| formula | system | functional | remark | Hf-O bond length (min) [Å] | largest bonded Hf–O distance [Å] | bond length between surface Hf and adsorbate Cl [Å] |
|---|---|---|---|---|---|---|
| hydroxylated (-111) surface of monoclinic HfO2 with 2.3 terminal and 2.3 bridging OH groups per nm² | surface Hf atom (bonded to 6 O, and to Cl of the adsorbate; 2.0 Å below the adsorbate-free surface's top heavy atom; one of 3 alike) beside the adsorbed product of the step O-H* + MoOCl4 → O-MoOCl3* + HCl, adsorption density 0.76 nm⁻² | r²SCAN+rVV10 | the product may have lower forms | 2.01 | 2.18 | 2.70 |